First-principles data

Task: estimate the r2SCAN+rVV10 result for Co$_2$NiCu$_3$As$_3$ in C2/m.
Answer: density ρ 8.64 g/cm³, energy above the convex hull of competing phases 33 meV atom⁻¹, E$_{coh}$ per atom 4.20 eV per atom and density of states at the Fermi level 0.37 per eV per atom

Task: estimate the r2SCAN+rVV10 result for Cu6InP3 in Pmm2.
Answer: E$_{form}$ -0.1 eV per atom